Calculated properties

Si(111) with a monolayer of hydrogen (one H bound to each top Si), reaction Si-H* + InMe3 → Si-InMe2* + CH4 (ligand exchange on a hydrogen-ended surface), A<sub>cell</sub> = 1.15 nm² | transition-state theory on RPBE//r2SCAN+rVV10 (remark: not checked against measurements) | log10 of the rate of crossing the barrier in s⁻¹ (from the gas at 1 Torr, per free site, 100 °C): -20.7 | log10 of the rate of crossing the barrier in s⁻¹ (from the gas at 1 Torr, per free site, 200 °C): -16.2 | log10 of the rate of crossing the barrier in s⁻¹ (from the gas at 1 Torr, per free site, 300 °C): -13.3 | log10 of the rate of crossing the barrier in s⁻¹ (from the gas at 1 Torr, per free site, 400 °C): -11.2